Simulation summary

Crystal  System  Functional  Remark  Result
hydroxylated monoclinic HfO2(-111), with 2.3 terminal OH, 2.3 bridging OH and 2.3 H2O per nm²  recoil ejection of H from the surface, kick along the outward normal to the H atom, which has 1 H-O bond to the surface and is outermost, 1.31 nm² cell at 0 K  HSE06 on r²SCAN geometries  not checked against measurements  E_removal (neutral H to infinite separation, unrelaxed) 5.14 eV
(110) surface of aluminum, initially bare, with 8.9 oxygen atoms added per square nanometer  recoil ejection of Al from the surface, outward normal kick, Al site with 2 Al-Al and 4 Al-O bonds to the surface, 0.49 Å down from the uppermost atom, 0.90 nm² surface cell at 0 K  r²SCAN+rVV10 on r²SCAN geometries  the same calculation in r2SCAN missed its lab check on differences between elements' cohesive energies  E_removal (neutral Al to infinite separation, unrelaxed) 13.38 eV
initially bare Cu(111), then modified (added O: 6.1 per nm²)  recoil ejection of CuO from the surface, kick along the outward normal to the group CuO as a whole with ligands that it shared with its neighbours, which has 9 Cu-Cu and 2 O-Cu bonds to the surface and whose Cu lies 1.13 Å below the highest atom, 0.66 nm² cell at 0 K  r²SCAN+rVV10 on r²SCAN geometries  the same calculation in r2SCAN missed its lab check on differences between elements' cohesive energies  frozen-geometry removal energy E_rem of neutral CuO 6.38 eV